DFT results

1. amorphous Si3N4 with 4.3 NH2 and 4.3 NH per nm², reaction N-H* + Mo(NtBu)2(NMe2)2 → N-Mo(NtBu)2(NMe2)* + HNMe2 (Mo(NtBu)2(NMe2)2 = bis(tert-butylimido)bis(dimethylamido)molybdenum) at a full inhibitor layer of acetic acid (bound by AcOH + NH2* → C2H3O2* + NH3; 4.3 per nm²), less one molecule per cell,, 1.16 nm² cell: r2SCAN+rVV10 (remark: an unconfirmed saddle; one patch of a glass that a learned potential made; the slab has a lower form) Bader partial charge on the reacting H atom in the transition-state structure 0.46 e, Bader partial charge on the reacting Mo atom in the transition-state structure 2.26 e
2. non-crystalline HfO2 with 6.7 surface OH groups per square nanometer, reaction C5H7O2* + H* → Hacac at a full inhibitor layer of acetylacetone (enol) (bound by Hacac + OH* → C5H7O2* + H2O; 3.3 per nm²), 1.19 nm² cell: r2SCAN+rVV10 (remark: one patch of a glass that a learned potential made) Bader partial charge on the reacting H atom in the transition-state structure 0.64 e
3. methyl-terminated amorphous SiO2 with residual OH (2.8 Si-CH3 and 1.4 OH per nm²), a model of SiOCH, reaction [C8H17O3P]H* + Ru(EtCp)2 → [C8H17O3P]Ru(EtCp)* + EtCpH (Ru(EtCp)2 = bis(ethylcyclopentadienyl)ruthenium) at a full inhibitor layer of octylphosphonic acid (bound by OctPO3H2 + OH* → PC8H18O3* + H2O; 0.7 per nm²), 1.45 nm² cell: r2SCAN+rVV10 (remark: an unconfirmed saddle; one patch of a glass that a learned potential made; the slab may have a lower form) Bader partial charge on the reacting H atom in the transition-state structure 0.49 e, Bader partial charge on the reacting Ru atom in the transition-state structure 0.80 e, Bader partial charge on the reacting C atom in the transition-state structure -0.19 e